First-principles data

Task: estimate the PBEsol result for W incorporated on the Si sublattice (W_Si) (site 1 of 5) in silicon carbide [No. 156] (1/20 substitution) (remark: doubtful).
Answer: substitution energy 4.6 eV

Q: What does MACE-MPA-0 (machine-learned potential) give for Mg incorporated on the Ag sublattice (Mg_Ag) (site 2 of 3) in Pt3Ag5 [No. 123] (1/20 substitution)?
A: The substitution energy is -1.4 eV.

Q: What does HSE06 give for Hf incorporated on the Ta sublattice (Hf_Ta) (site 2 of 2) in Ta4TiC5 [No. 166] (1/16 substitution)?
A: The substitution energy is -0.8 eV.

Q: What does optPBE-vdW give for Sn incorporated on the Cd sublattice (Sn_Cd) (6-fold site) in Au3Cd5 [No. 15] (1/20 substitution) (remark: doubtful)?
A: The substitution energy is 0.4 eV.

Q: What does rev-vdW-DF2 give for Zn incorporated on the Hg sublattice (Zn_Hg) in stannite-type Cu2HgGeTe4 (1/4 substitution) (remark: doubtful: it includes the strain energy of another functional's geometry)?
A: The substitution energy is -0.6 eV.

Q: What does r2SCAN give for Ca incorporated on the Cr sublattice (Ca_Cr) in chromium gallium carbide MAX phase (1/16 substitution) (remark: doubtful)?
A: The substitution energy is -0.6 eV.

Task: estimate the AM05 result for Ga incorporated on the Sn sublattice (Ga_Sn) (site 1 of 3) in ordered Sn0.1875Ge0.8125 [No. 8] (1/6 substitution) (remark: doubtful: it includes the strain energy of another functional's geometry).
Answer: substitution energy -0.1 eV

Task: estimate the MACE-MPA-0 (machine-learned potential) result for Al incorporated on the Ga sublattice (Al_Ga) (site 2 of 4) in ordered GaP0.125As0.875 [No. 146] (1/16 substitution).
Answer: substitution energy -0.3 eV

Task: estimate the PBEsol result for Sc incorporated on the Zr sublattice (Sc_Zr) in ordered Hf0.5Zr0.5CuSn2 [No. 99] (1/4 substitution).
Answer: substitution energy -0.1 eV

Q: What does HSE06 give for Cu substituting for Pd in PtPd3In4 [R3] (1 in 12)?
A: The substitution energy is 1.2 eV.

Q: What does r2SCAN give for Cu substituting for Cd in CdZn3S3Se [Pma2] (1 in 4)?
A: The substitution energy is 1.5 eV.

Task: estimate the HSE06 result for Al substituting for B in SrIr2B2 [Fddd] (1 in 12).
Answer: substitution energy 0.6 eV

Task: estimate the HSE06 result for Ge incorporated on the Sn sublattice (Ge_Sn) (12-fold site) in Y2Sn3Sb [No. 141] (1/12 substitution) (remark: doubtful: it includes the strain energy of another functional's geometry).
Answer: substitution energy 0.0 eV

Q: What does PBEsol give for Er incorporated on the Ca sublattice (Er_Ca) in orthorhombic calcium zirconate [No. 62] (1/8 substitution)?
A: The substitution energy is 0.1 eV.

Task: estimate the HSE06 result for Si incorporated on the Ge sublattice (Si_Ge) (site 3 of 3) in Sr2Pt3AgGe4 [No. 21] (1/12 substitution).
Answer: substitution energy -0.1 eV

Q: What does HSE06 give for Ir incorporated on the Pd sublattice (Ir_Pd) in Cs2PdSb2 [No. 15] (1/6 substitution) (remark: doubtful: it includes the strain energy of another functional's geometry)?
A: The substitution energy is 1.7 eV.

Task: estimate the PBEsol result for Sn incorporated on the Al sublattice (Sn_Al) in aluminate sodalite Sr4Al6O12S (1/12 substitution).
Answer: substitution energy 5.7 eV

Task: estimate the r2SCAN result for As incorporated on the O sublattice (As_O) in cubic inverse perovskite Ca3GeO (1/7 substitution).
Answer: substitution energy 7.0 eV

Q: What does r2SCAN give for Re incorporated on the Cd sublattice (Re_Cd) in cubic cadmium telluride [No. 216] (1/16 substitution)?
A: The substitution energy is 4.7 eV.

Task: estimate the PBEsol result for Ta incorporated on the Nb sublattice (Ta_Nb) (next to 8 Mo and 6 Nb) in Nb4Mo5 [No. 164] (1/16 substitution).
Answer: substitution energy -0.2 eV

Task: estimate the HSE06 result for Li incorporated on the Au sublattice (Li_Au) in Mg2AuGa2 [No. 12] (1/6 substitution) (remark: doubtful: it includes the strain energy of another functional's geometry).
Answer: substitution energy 0.8 eV

Q: What does HSE06 give for Bi substituting for Sn in Cu10Sn3 [P63/m] (1 in 6) (remark: doubtful: it includes the strain energy of another functional's geometry)?
A: The substitution energy is 0.8 eV.

Task: estimate the PBEsol result for Cu incorporated on the Mn sublattice (Cu_Mn) in lithium manganese phosphate [No. 63] (1/4 substitution) (remark: not the ground state).
Answer: substitution energy 1.6 eV

Q: What does LDA give for Br incorporated on the F sublattice (Br_F) (3-fold site) in KCd2F5 [No. 71] (1/20 substitution) (remark: doubtful: it includes the strain energy of another functional's geometry)?
A: The substitution energy is 2.9 eV.